Computed values

## HfSiGeO$_{6}$ (No. 3)
MACE-MPA-0 (machine-learned potential) results
volume: 18.3 Å³ per atom

## Hf3SnO8 (P2/m), at 3 GPa
PBE0@PBE results
calculated band gap: 5.60 eV